Q: What does vdW-DF2 give for a N dopant on a H site in cubic titanium(II) hydride (substituted fraction x = 1/16)?
A: The density of states within about 0.4 eV of the Fermi level is 0.434 states/eV per atom.

Task: estimate the PBEsol result for CoNiGe2(010) surface (space group Pmn2_1, #31) (film thickness 10.5 Å).
Answer: density of states within about 0.2 eV of the Fermi level 0.801 states/eV per atom

When PbSnS2 (Pnma) is measured, the optical gap is 1.05 eV.
Q: What does PBEsol give for PbSnS2 (space group Amm2)?
A: The calculated band gap is 0.46 eV.

Q: What does r2SCAN give for ordered In0.5Ga0.5As(11-20) surface (space group R3m, #160) (film thickness 6.3 Å) (remark: doubtful: it includes the strain energy of another functional's geometry)?
A: The surface energy is 0.63 J/m².

Task: estimate the PBEsol result for Y2Sc3InN6 (space group Pm) (remark: doubtful: it includes the strain energy of another functional's geometry).
Answer: energy of mixing from YSc2N3 and YIn2N3 in the Cmcm structure 13.86 meV/atom

Task: estimate the PBEsol result for CoAl3(110) surface (space group P4/mmm, #123) (film thickness 5.8 Å) (remark: doubtful).
Answer: density of states within about 0.2 eV of the Fermi level 0.761 states/eV per atom

Task: estimate the PET-MAD-S 1.6 (machine-learned potential) result for the (10-10) surface of sudburyite (palladium monoantimonide) (space group P6_3/mmc, #194) (film thickness 10.6 Å).
Answer: surface energy 0.71 J/m²

Task: estimate the PBE result for a neutral C interstitial defect in WRuIr2O8 (space group Cmmm, #65) (24 atoms per supercell, pure elements as reference).
Answer: formation energy 2.75 eV

Task: estimate the PBE result for Sn substituting for P in BP (space group Imm2) (under -1.2% of biaxial strain in the (110) plane, 1 in 16) (remark: doubtful).
Answer: substitution energy 3.81 eV

Task: estimate the PBEsol result for Zr2Ga(100) surface (space group I4/mcm, #140) (film thickness 6.6 Å).
Answer: surface energy 2.22 J/m²

Q: What does PBEsol give for a Ga dopant on a Ge site in TaTi3Si3Ge (space group Pmm2, #25) (substituted fraction x = 1/4)?
A: The density of states within about 0.4 eV of the Fermi level is 0.603 states/eV per atom.

Task: estimate the PBEsol result for a Cd dopant on a Cu site in AgCu (space group P4/nmm, #129) (12.5% Cd-doped) (remark: doubtful: the k-mesh, or the interpolation on it, may be too coarse).
Answer: density of states within about 0.4 eV of the Fermi level 0.264 states/eV per atom

Q: What does PBE give for TiTaC (space group P3m1, #156) (remark: doubtful: it includes the strain energy of another functional's geometry)?
A: The formation energy is -0.62 eV per atom.

Q: What does PBEsol give for the (001) surface of Au2AgSn (space group Cmcm) (4.9 Å film) (remark: doubtful)?
A: The density of states within about 0.2 eV of the Fermi level is 0.404 states/eV per atom.

Task: estimate the vdW-DF2 result for Sb substituting for Hf in HfTiS4 (space group P-3m1) (11.1% Sb) (remark: doubtful: the moment doesn't fit the electron count, so bands are partly filled on this k-mesh).
Answer: net spin moment of the cell 0.535 μB and largest spin moment on one atom 0.061 μB

Q: What does PET-MAD-S 1.6 (machine-learned potential) give for Cd3F2Br2Cl2 (space group Fmmm, #69)?
A: The volume is 28.5 Å³ per atom.